First-principles data

With DD-RSH-CAM, we obtain for an Ir-for-Hf substitution in hafnium(IV) oxide (Pca2_1) a lowest stable charge of -5 e.
With r²SCAN with HSE06 band edges, we obtain for interstitial Ag in α-AlF3 (R-3c) (remark: a lower state may be missing; the guest may have taken a host atom's site; less sure for a partly filled d or f shell; the host's gap may be too narrow) a transition level above valence band (+1/-1) of 8.91 eV and a transition level below conduction band (+1/-1) of 1.61 eV.
With PBEsol ΔSCF on r²SCAN+rVV10 geometries, we obtain for an N atom (in C12H33N4Zr; bonded to 2 C and Zr, and to Ga of the surface) of reacted Zr(NEtMe)4 (turned into C12H33N4Zr (with H from the slab, on Ga and O)) on amorphous InGaZnO4 with 6.9 OH groups/nm² (surface coverage 0.43 nm⁻²) (remark: its lab check passed, but had no case like this; one small patch, and a learned potential made the glass; the surface is metastable, as it has a lower form; other products may be lower) a core-level N 1s binding energy (from the vacuum level of the adsorbate-free surface, calibrated to one measured line) of 403.11 eV.
Calculations on the reaction Ru(C6H6)(chd)* → Ru(chd)* + C6H6* on Al-terminated RuAl(100) precovered with 16.1 H per nm² (1.61 nm² cell, chd: 1,3-cyclohexadiene) with r²SCAN+rVV10//rev-vdW-DF2 (remark: the same calculation in rev-vdW-DF2 missed its lab check on clean surfaces' barriers; any barrier to entering the layer is left out; DFT didn't follow the whole path) yield an energy of the transition state relative to the gas-phase reactant of -0.72 eV.
Calculations on the reaction Si-O + H2 → Si-H + H-O of one molecule with one Si-O bond in a-La2Si2O7 (at one typical 1.61 Å bond of the attacked SiO4 unit, leaving O shared by 1 Si and 2 La, its other bonds at 95° and 139° to this one) with r²SCAN+rVV10 (remark: this method missed its lab check on reaction energies; a learned potential made the glass; other bonds change too; the search is unsure in glasses with a metal; the attacked bond doesn't fully break) yield a free energy of reaction (each gas at 1 bar, 25 °C) of 2.05 eV, a free energy of reaction (each gas at 1 bar, 400 °C) of 2.56 eV and a free energy of reaction (each gas at 1 bar, 900 °C) of 3.24 eV.
Calculations on interstitial F in CaF2 (Fm-3m) (net spin 1 μB at charge 0 and 0 μB at charge -1) with r²SCAN yield a mass-weighted displacement ΔQ between the charge states (0/-1) of 3.04 amu^½ Å and a largest displacement of an atom between the charge states (0/-1) of 0.25 Å.
With r²SCAN, we obtain for the Sn–F complex (Sn_Si–F_O) in alpha-quartz silicon(IV) oxide (P3_221) (N↑ − N↓ equivalent to 0 μB at q = +1 and 1 μB at q = 0, higher-lying local minimum at q = +1) (remark: it has rearranged away from the named sites; this method missed its lab check) a transition level above valence band (+1/0) of 2.87 eV and a transition level below conduction band (+1/0) of 3.74 eV.
Calculations on cubic BN (F-43m) with Be on 6.25% of the B sites (5.3×10²¹ cm⁻³) (periodic array of neutral dopants, at the undoped r2SCAN lattice) with r²SCAN (remark: not checked against measurements) yield a mean linear lattice strain if the cell were freed of 0.450 %, a linear lattice strain per dopant density of 0.85 Å³ and a computed change in the band gap from the dopants' lattice strain alone of -0.018 eV.
With r²SCAN ΔSCF on r²SCAN+rVV10 geometries, we obtain for a C atom (bonded to H, C and N; 2.9 Å above the adsorbate-free surface's top heavy atom) of intact adsorbed imidazole on OH-terminated m-ZrO2(-111) (4.5 bridging OH nm⁻²) (surface coverage 0.75 nm⁻²) (remark: not checked against measurements) a core-level C 1s binding-energy shift (relative to C bonded to H, C and N in gaseous imidazole, 1.37 and 1.37 Å from its heavy neighbours) of -0.20 eV, an initial-state part of the C 1s shift (relative to C bonded to H, C and N in gaseous imidazole, 1.37 and 1.37 Å from its heavy neighbours) of 0.95 eV and a final-state (screening) part of the C 1s shift (relative to C bonded to H, C and N in gaseous imidazole, 1.37 and 1.37 Å from its heavy neighbours) of -1.15 eV.
Calculations on Al on C's site next to Mg on C's site in C (Fd-3m) (charge +1, spin 1, about C3v symmetry, nucleus: C with 3 C at 1.49 to 1.51 Å and 1 Mg at 1.99 Å, with the most spin, mean of 3 alike) with DD-PBE0 on HSE06 geometries yield an isotropic ¹³C hyperfine coupling a of 48.8 MHz, an axial ¹³C hyperfine coupling b (A∥ = a + 2b) of 24.8 MHz and a net spin on the atom (in its Voronoi cell) of 0.422 electrons.
Calculations on a freestanding 0.9 nm (100) film of hafnium(III) nitride (Fm-3m) (4 atomic layers thick, [011] transport at 300 K, states projected onto atom-centered spheres) with r²SCAN yield a share of the ballistic conductance (layer 1 from the top, Hf/N) of 23.8 % and a share of the ballistic conductance (layer 2 from the top, Hf/N) of 26.2 %.
Calculations on cleavage of Si(OH)3-SiH2PH2 at its Si-Si bond by OH⁻ in water, as a cluster model for phosphorus-doped silicon (3 extra explicit H2O, [etchant] = 1 M, associative pathway) with ωB97M-V/SMD//B3LYP-D4 (remark: this method missed its lab check) yield a Gibbs energy of the reactant complex relative to the separated reactants (25 °C) of -17.3 kJ/mol, a Gibbs energy of the first transition state relative to the separated reactants (Si-O forms and H transfer, 25 °C) of 34.9 kJ/mol, a Gibbs energy of the first intermediate relative to the separated reactants (adduct, 25 °C) of 12.0 kJ/mol, a Gibbs energy of the second intermediate relative to the separated reactants (with the bond broken and a new group on the center, 25 °C) of -27.8 kJ/mol, a Gibbs energy of the third transition state relative to the separated reactants (H transfer, 25 °C) of -16.3 kJ/mol and a Gibbs energy of the product complex relative to the separated reactants (25 °C) of -119.7 kJ/mol.